First-principles data

When tetragonal BiClF2La2 [P4mm] is calculated with hybrid DFT (HSE06), the theoretical smallest direct gap is 0.596 eV.
Experiment gives NiF2 (P42/mnm) a = 4.651, c = 3.084 Å (tetragonal) and a density of 4.72 g/cm³ (pycnometry in benzene). We ran DFT (PBEsol) on rutile nickel fluoride and found that its lattice constant a is 4.637 Å, its lattice constant c is 3.043 Å, its density is 4.908 g/cm³, its mean distance to the nearest neighbour is 1.984 Å, its shortest distance from Ni to its first shell of neighbours is 1.984 Å and its longest distance from Ni to its first shell of neighbours is 1.998 Å.
We ran MACE-MPA-0 (machine-learned potential) on orthorhombic Co3Ge2PtSi2 [Amm2] and found that its volume is 12.8 Å³ per atom.
We ran MS2 on trigonal AuCu2 [P-3m1] and found that its volume is 13.7 Å³ per atom.